DFT results

surface reaction SiBr₂Cl₂_ads → SiBr₂Cl_ads + Cl_ads on tetragonal MoSi₂(110) terminated by both Mo and Si atoms / rev-vdW-DF2 (remark: this method missed its lab check; the barrier may be too low, as DFT didn't follow the whole path) / activation barrier from the adsorbed reactant 0.37 eV / energy of the transition state relative to the gas-phase reactant -1.91 eV